We ran Meep, on r2SCAN with the gap of HSE06 on Sm$_{6}$WO$_{12}$ (No. 148) and found that its extinction ratio of the wire-grid polariser at a wavelength of 193 nm is 14.1 dB and its TM transmittance of the wire-grid polarizer at 193 nm is 46 %.
We ran Meep, on r2SCAN+rVV10 on η-carbide-type Zr$_{3}$Zn$_{3}$O and found that its extinction ratio of the wire-grid polariser at a wavelength of 193 nm is 18.1 dB and its TM transmittance of the wire-grid polarizer at 193 nm is 33 %.
We ran Meep, on r2SCAN on Fe7PtN2 (Fm-3m) and found that its extinction ratio of the wire-grid polariser at a wavelength of 193 nm is 18.8 dB and its TM transmittance of the wire-grid polarizer at 193 nm is 31 %.
When AsTeSe$_{3}$ (No. 11) is calculated with Meep, on r2SCAN+rVV10, the extinction ratio of the wire-grid polariser at a wavelength of 193 nm is 7.0 dB and the TM transmittance of the wire-grid polarizer at 193 nm is 20 %.
When NaAuP (No. 64) is calculated with Meep, on r2SCAN+rVV10 with the gap of HSE06, the extinction ratio of the wire-grid polariser at a wavelength of 193 nm is 15.1 dB and the TM transmittance of the wire-grid polarizer at 193 nm is 26 %.
We ran Meep, on PBEsol on Mg$_{5}$Au$_{4}$Bi (No. 123) (gap: HSE06, wavelength: 193, period: 100, width: 30, height: 150) and found that its extinction ratio of the wire-grid polariser at a wavelength of 193 nm is 6.2 dB and its TM transmittance of the wire-grid polarizer at 193 nm is 21 %.
When A15 Zr3Sn (Pm-3n) is calculated with Meep, on r2SCAN, the extinction ratio of the wire-grid polariser at a wavelength of 193 nm is 22.2 dB and the TM transmittance of the wire-grid polarizer at 193 nm is 30 %.
We ran Meep, on r2SCAN+U with the gap of HSE06 on HfVO4 (P2/c) and found that its extinction ratio of the wire-grid polariser at a wavelength of 193 nm is 26.3 dB and its TM transmittance of the wire-grid polarizer at 193 nm is 25 %.
We ran Meep, on PBEsol on Ti$_{5}$Te$_{4}$ (No. 87) (gap: HSE06, wavelength: 193, period: 100, width: 30, height: 150) and found that its extinction ratio of the wire-grid polariser at a wavelength of 193 nm is 23.6 dB and its TM transmittance of the wire-grid polarizer at 193 nm is 30 %.
When Ti$_{3}$Zn$_{2}$O (No. 213) is calculated with Meep, on r2SCAN, the extinction ratio of the wire-grid polariser at a wavelength of 193 nm is 12.9 dB and the TM transmittance of the wire-grid polarizer at 193 nm is 26 %.
When V2Si2O7 (P-1) is calculated with Meep, on r2SCAN with the gap of HSE06, the extinction ratio of the wire-grid polariser at a wavelength of 193 nm is 5.7 dB and the TM transmittance of the wire-grid polarizer at 193 nm is 69 %.
When stannite Cu$_{2}$HgSiTe$_{4}$ (gap: own, wavelength: 193, period: 100, width: 30, height: 150) is calculated with Meep, on r2SCAN+rVV10, the extinction ratio of the wire-grid polariser at a wavelength of 193 nm is 20.4 dB and the TM transmittance of the wire-grid polarizer at 193 nm is 29 %.